Ac2MgIn (Fm-3m) was studied in r²SCAN, where its mean atomic volume equals 34.8 Å3/atom.
Within r²SCAN, Mn11Mo2Ti6 (P-6m2, No. 187) is found to have a mean atomic volume of 14.2 Å3/atom.